Simulation summary

When the Si_{P} defect in triclinic Na3MgHP2O8 in P-1, No. 2 (on 1 of 6 sublattice sites) is calculated with HSEsol (remark: doubtful: the cell isn't fully relaxed), the calculated widest gap near the Fermi level is 5.186 eV, the calculated gap between filled and empty levels is 1.546 eV, the net spin moment of the cell is 1 μB and the largest spin moment on one atom is 0.562 μB.
When rhombohedral TaNb in R-3m, No. 166 is calculated with HSE06, the volume is 18.4 Å³ per atom.
When MgYNi2Si2 in P-3m1 is calculated with MACE-MPA-0 (machine-learned potential), the volume is 15.8 Å³ per atom.
We ran N12 on the (110) surface of Ti4MoIr5 in P4/mmm (8.1 Å film) and found that its density of states within about 0.2 eV of the Fermi level is 0.962 states/eV per atom.
We ran r²SCAN on the Ni_{Si} defect in orthorhombic zinc metasilicate (ZnSiO3) in Ibam, No. 72 (on 1 of 8 sublattice sites) (remark: doubtful: it includes the strain energy of another functional's geometry) and found that its substitution energy is 8.85 eV.
When the Al_{Cd} defect (site 1 of 5) in triclinic Cd5ZnSe6 in P1, No. 1 (on 1 of 10 sublattice sites) is calculated with r²SCAN, the calculated widest gap near the Fermi level is 1.098 eV and the calculated gap between filled and empty levels is 0.000 eV.
When hexagonal Au2Bi3(0001) surface in P63/mmc, No. 194 (slab thickness = 6.7 Å) is calculated with PBEsol (remark: doubtful), the density of states within about 0.2 eV of the Fermi level is 0.816 states/eV per atom.
We ran PBEsol on orthorhombic Nb3SnC in Cmcm, No. 63 and found that its density of states within about 0.4 eV of the Fermi level is 0.588 states/eV per atom.
We ran optB86b-vdW on the neutral Ni_{Si} defect (next to 5 Ni, 2 Ru and 6 Si) in rhombohedral RuNi3Si4 in R3, No. 146 (vs. pure elements, 32 atoms/cell) (remark: doubtful: it includes the strain energy of another functional's geometry) and found that its formation energy is -0.23 eV.
We ran PET-OMAD-S (machine-learned potential) on monoclinic K2CdSbH(010) surface in P21/m, No. 11 (slab thickness = 4.8 Å) and found that its surface energy is 0.30 J/m².
We ran WC on the Bi_{Cd} defect in chalcopyrite cadmium germanium arsenide in I-42d, No. 122 (on 1 of 8 sublattice sites) (remark: doubtful: it includes the strain energy of another functional's geometry) and found that its substitution energy is 1.55 eV.
When the Mo_{Ta} defect in tetragonal TaNbAl2 in P4/mmm, No. 123 (on 1 of 8 sublattice sites) is calculated with PBEsol, the density of states within about 0.4 eV of the Fermi level is 0.512 states/eV per atom.
We ran r2SCAN+D3(BJ) on a sheet of As2Se3 in C2/m (1 layer) and found that its mean distance to the nearest neighbour is 2.471 Å, its height between the outermost atoms is 5.923 Å, its lattice constant a is 3.720 Å and its lattice constant b is 9.530 Å.
We ran HLE16 on monoclinic KZrSe2F(010) surface in P21/m, No. 11 (slab thickness = 5.7 Å) and found that its ionization energy is 5.91 eV.
We ran PET-MAD-S 1.6 (machine-learned potential) on Au substituting for In (4-fold site) in MgLa2Zn4In3 in C222 (1 in 9) and found that its substitution energy is -0.06 eV.
When the neutral V_{Al} defect in tetragonal Ta4Mn5Al in P4/mmm, No. 123 (vs. pure elements, 40 atoms/cell) is calculated with SevenNet-l3i5 (machine-learned potential), the formation energy is 2.97 eV.